RPA@PBEsol predicts that NiCoS2 [P-4m2] (remark: not the ground state; doubtful: it includes the strain energy of another functional's geometry) has a formation energy of -0.32 eV per atom.
PET-OMat-S (machine-learned potential) predicts that Ti2PdCoZn2In2 [#115] has a formation energy of -0.24 eV per atom.